Simulation summary

Ba4Ga8Ge15 in I-42m, No. 121, (321)-oriented surface by r2SCAN (remark: perhaps lowered by a distortion) -> surface energy 0.98 J/m²